{"formula": "Si(100)-(2×1) slab fully F-capped at the dimers, one F per dimer atom", "case": "etch step F2(g) → F (on a further Si and a further Si) + F (on a further Si), with the surface's Si-Si parted (the first reaction of F2 near the Si-Ge back bond of (*Ge)SiF3; once the site has reacted with 2 F2; Ge in place of two of the site's Si neighbours), cell area 1.18 nm²", "xc": "r²SCAN+rVV10", "remark": "the saddle may be that of another motion", "zero-point energy contribution to the activation energy from the adsorbed state [eV]": -0.01, "ZPVE correction to the saddle-point energy relative to isolated reactants [eV]": 0.02}
{"formula": "amorphous SiO2 surface bearing 4.1 OH groups per nm²", "case": "reaction O-SiH(NMe2)2* → O-SiH(NMeCH2)* + HNMe2 (hydrogen transfer between ligands; following O-H* + SiH(NMe2)3 → O-SiH(NMe2)2* + HNMe2; the grafted Si is bonded to one O of the surface), surface supercell of 1.45 nm²", "xc": "r²SCAN+rVV10", "remark": "one patch of a glass that a learned potential made", "zero-point energy correction to the activation energy [eV]": -0.14}
{"formula": "2×1 reconstruction of the clean Si(001) surface", "case": "reaction SiH2Cl2(g) → SiHCl2* + H* (dissociative adsorption; SiHCl2 goes to the Ge atom and H to the Si atom) at the two atoms of one dimer (bare Si and bare Ge), surface supercell of 2.36 nm²", "xc": "r²SCAN+rVV10", "ZPE contribution to the surface reaction barrier Ea, referenced to the adsorbed reactant [eV]": -0.03, "ΔE_ZPE of the TS with respect to the separated reactants [eV]": -0.02, "zero-point correction to E_ads before reaction [eV]": 0.01, "zero-point vibrational contribution to the energy of reaction, with the separated reactants as the zero of energy and the product as the final state [eV]": 0.02}